Computed values

Formula	Space group	Method	Remark	Result
rhombohedral CaNi2Pd	R-3m	r2SCAN	-	partial DOS of Ca 3d states at E_F per eV and Ca atom 0.14; partial DOS of Ni 3d states at E_F per eV and Ni atom 0.87; partial DOS of Pd 4d states at E_F per eV and Pd atom 0.20
monoclinic Sc2Mo	C2/m	r2SCAN	-	DOS at the Fermi level 0.82 per eV per atom
rhombohedral Na4Y3ScO8	R-3m	r2SCAN	-	mean atomic volume 13.2 Å3/atom
rhombohedral K2V3MoF12	R-3m	r2SCAN+U	-	shortest V–F bond length 2.01 Å; shortest Mo–F bond length 2.06 Å; shortest K–F bond length 2.71 Å
Y2NiAg	P4/mmm	r2SCAN	-	imaginary dielectric function ε_2 (interband only) at 0.5 eV 30; imaginary dielectric function ε_2 (interband only) at 0.75 eV 20; imaginary dielectric function ε_2 (interband only) at 1 eV 18; imaginary dielectric function ε_2 (interband only) at 1.25 eV 12; imaginary dielectric function ε_2 (interband only) at 1.5 eV 9.4; imaginary dielectric function ε_2 (interband only) at 2 eV 8.4
MgCo3P8O24	C2	HSE06	-	max abs(m) in Co atomic spheres 2.65 μ_B
orthorhombic CaY2Pd3Al3	Amm2	r2SCAN	metallic, and in good metals electrons carry most of the heat	Pugh's ratio B/G 3.09; P-wave velocity V_P 4.72 km/s; transverse speed of sound 2.25 km/s; v_m 2.53 km/s; Debye temperature θ_D 277 K; minimum lattice thermal conductivity κ_min 0.70 W/(m K)
monoclinic Sr3Zn2Ga4	C2/m	r2SCAN	-	unscreened Drude plasma energy 3.64 eV; lowest bare plasma energy over all polarisations 2.65 eV; lowest plasmon excitation energy 11.23 eV; LSPR quality factor −ε′/ε″ (λ = 633 nm) 0.88; solar absorptance at zero transmittance 44 %; fraction of daylight transmitted by a 10-nm-thick film 53 %
orthorhombic Ba2AgGe2Si	Fmmm	r2SCAN	-	partial DOS of Ba 5d states at E_F per eV and Ba atom 0.19; partial DOS of Ag 4d states at E_F per eV and Ag atom 0.012; partial DOS of Ge 4s states at E_F per eV and Ge atom 0.008; partial DOS of Ge 4p states at E_F per eV and Ge atom 0.16; partial DOS of Si 3p states at E_F per eV and Si atom 0.065
RhPt2	Immm	r2SCAN	-	ε′(633 nm) -24; Im(ε) at 633 nm 28
tetragonal Pt6InAs	P4/mmm	r2SCAN	-	imaginary dielectric function ε_2 (interband only) at 0.5 eV 34; imaginary dielectric function ε_2 (interband only) at 0.75 eV 29; imaginary dielectric function ε_2 (interband only) at 1 eV 25; imaginary dielectric function ε_2 (interband only) at 1.25 eV 31; imaginary dielectric function ε_2 (interband only) at 1.5 eV 49; imaginary dielectric function ε_2 (interband only) at 2 eV 32
tetragonal LaCu9Zn2	I4_1/amd	r2SCAN	-	imaginary dielectric function ε_2 (interband only) at 3 eV 11; imaginary dielectric function ε_2 (interband only) at 5 eV 5.1
monoclinic La(SeO4)Cl	C2/m	HSE06	-	calculated VBM–CBM gap 4.96 eV
triclinic K9Sm3Si12O32F2	P-1	r2SCAN	-	average partial charge on potassium by Bader partitioning 0.88 e; average partial charge on samarium by Bader partitioning 2.30 e; average partial charge on silicon by Bader partitioning 3.33 e; average partial charge on oxygen by Bader partitioning -1.66 e; average partial charge on fluorine by Bader partitioning -0.88 e
cubic Na3VSe4	P-43m	r2SCAN+rVV10	-	average partial charge on sodium by Bader partitioning 0.86 e; average partial charge on vanadium by Bader partitioning 1.46 e; average partial charge on selenium by Bader partitioning -1.01 e
tetragonal ScPd14In	P4/mmm	r2SCAN	-	imaginary dielectric function ε_2 (interband only) at 0.5 eV 83; imaginary dielectric function ε_2 (interband only) at 0.75 eV 67; imaginary dielectric function ε_2 (interband only) at 1 eV 48; imaginary dielectric function ε_2 (interband only) at 1.25 eV 34; imaginary dielectric function ε_2 (interband only) at 1.5 eV 27; imaginary dielectric function ε_2 (interband only) at 2 eV 18
Al2SeSBr2	Cm	r2SCAN+rVV10	-	shortest Al–Br bond length 2.25 Å; shortest Al–S bond length 2.31 Å; shortest Al–Se bond length 2.41 Å
monoclinic Sr5V2N6	C2/c	r2SCAN	-	mean atomic volume 17.4 Å3/atom
tetragonal Ca2RhPt3Sn4	P-4m2	r2SCAN	-	Sn 5p electron count per atom (filled states) 2.9; centre of gravity of the occupied Sn 5p states with respect to the Fermi energy -3.53 eV
delta-GeS2	-	r2SCAN+rVV10	-	Ge 4s electron count per atom (filled states) 1.2; Ge 4s-band center vs. VBM (occupied states) -9.90 eV; Ge 4p electron count per atom (filled states) 2.2; S 3p electron count per atom (filled states) 4.5; S 3p-band center vs. VBM (occupied states) -2.20 eV
orthorhombic Sc5MgAu6	Immm	r2SCAN	-	shear modulus of elasticity 38.9 GPa; elastic modulus (E) 104 GPa; Poisson's ratio σ 0.34; density 10.3 g cm⁻³; bulk modulus 107 GPa; universal anisotropy factor A_U 0.51
orthorhombic Sc5HfZr2	Pbam	r2SCAN	-	formation energy from the elements 0.07 eV/atom
orthorhombic Ru5PdAl6	Immm	r2SCAN	-	ratio of absorption cross-section to particle volume for a small sphere suspended in water at wavelengths of 400 to 700 nm 19 μm²/μm³; ratio of absorption cross-section to particle volume for a small sphere suspended in water at wavelengths of 700 to 1350 nm 10 μm²/μm³
triclinic NaPuAs2O7	P1	r2SCAN+U	-	magnetic moment per atom 0.00 μB per atom
monoclinic Rb2Au2Sn	C2/c	r2SCAN	-	Rb 4p electron count per atom (filled states) 6.0; centre of gravity of the occupied Rb 4p states with respect to the Fermi energy -12.53 eV; Au 5d electron count per atom (filled states) 9.8; centre of gravity of the occupied Au 5d states with respect to the Fermi energy -4.28 eV; Sn 5s electron count per atom (filled states) 1.7; centre of gravity of the occupied Sn 5s states with respect to the Fermi energy -7.00 eV
orthorhombic Sc2CoCuIn4	Amm2	r2SCAN	-	Drude plasma energy ħΩ_p 2.71 eV; root-mean-square Fermi velocity 3.45 ×10⁵ m/s; resistivity–mean free path product (ρλ) 25.3 ×10⁻¹⁶ Ω m²; minimum unscreened plasma frequency 2.31 eV; maximum plasma frequency 2.89 eV; resistivity–mean free path product along the best axis 21.5 ×10⁻¹⁶ Ω m²
L12 Mn3Rh	Pm-3m	r2SCAN	-	mean atomic volume 14.1 Å3/atom
monoclinic CsPu3F10	C2/m	r2SCAN+U	-	calculated minimum vertical gap between the valence and conduction bands 1.73 eV; calculated E_g (with SOC) 1.59 eV
monoclinic CuZrF6·4H2O	P2_1/c	HSE06	-	calculated VBM–CBM gap 4.98 eV
orthorhombic Hf3TaNi2	Fmm2	r2SCAN	-	magnitude of the Ni quadrupole coupling constant 8.89 MHz; highest pure quadrupole resonance frequency of nickel 4.51 MHz
Y2InAl	Amm2	r2SCAN	-	DOS at the Fermi level 0.62 per eV per atom
orthorhombic RhAsS	Pca2_1	r2SCAN	-	pressure coefficient of the band gap dE_g/dP 20.5 meV/GPa; calculated bandgap volume deformation potential α_V -3.19 eV; calculated hydrostatic deformation potential of the lowest direct gap (dE/d ln V) -2.64 eV; bulk modulus 155 GPa